Computed values

[rev-vdW-DF2] SiH3N(CH3)2* → SiH2N(CH3)2* + H* over Si-terminated CoSi2(111) in the presence of 6.3 CH2CHCH2 per nm², 1.12 nm² surface supercell (remark: this method missed its lab check on clean surfaces' barriers; the surface itself rearranges; the search may have missed a lower arrangement of the layer; no saddle, and the path may rise further): barrier along the proposed path, relative to the adsorbed reactant = 1.81 eV, apparent activation energy along the proposed path, relative to the reactant in the gas phase = 1.41 eV